Computed values

Q: What does TASK give for a •Si≡O_3 centre near the Si(110)/SiO₂ interface (model 2) (3.5 Å deep in a-SiO₂, measured from interface 1) (remark: one site in one model; not converged with the cell's size; the same calculation in HSE06 missed its lab check)?
A: The E(+1/0) − E_V, with E_V of Si is 0.25 eV.

Task: estimate the DFT-r2SCAN result for V_Si near the Si₄O₅N₂/Si(001) interface (d = 5.0 Å into Si from interface 2, 4 bonded Si neighbours) (remark: one site in one model; one charge is only metastable; the same calculation in HSE06 missed its lab check).
Answer: E(+2/+1) − E_V, with E_V of Si -0.28 eV

Q: What does DFT-HSE06 give for a Si DB (Si2O≡Si•) near the Si(001)/nitrided SiO₂/HfO₂ interface (0.4 Å from the bottom SiO₂/Si(001) interface (interface 4), on the Si side) (remark: one site in one model; this method failed its lab check)?
A: The E(+1/0) − E_V, with E_V of Si is 0.24 eV, the (+1/0) charge transition level below the CBM of Si is 0.89 eV, the (+1/0) charge transition level above the a-HfO₂ VBM is 3.37 eV, the energy from the +1/0 transition level up to the amorphous HfO₂ CBM is 2.18 eV, the (+1/0) charge transition level above the a-SiO₂ VBM is 4.19 eV and the energy from the +1/0 transition level up to the amorphous SiO₂ CBM is 3.28 eV.

Q: What does DFT-HSE06 give for O vacancy close to the Si(001)/HfO₂ interface (HfO₂/Si(001) interface 1 (upper Si face), 3.8 Å into the a-HfO₂, site coordinated by 4 Hf) (remark: one site in one model; one charge is only metastable; not converged with the cell's size; a lower structure may be missing; this method missed its lab check)?
A: The E(+2/+1) − E_V, with E_V of Si is 2.02 eV, the (+2/+1) charge transition level below the CBM of Si is -0.89 eV, the (+2/+1) charge transition level above the a-HfO₂ VBM is 4.32 eV, the energy from the +2/+1 transition level up to the amorphous HfO₂ CBM is 1.23 eV, the E(+2/0) − E_V, with E_V of Si is 1.91 eV and the (+2/0) charge transition level below the CBM of Si is -0.79 eV.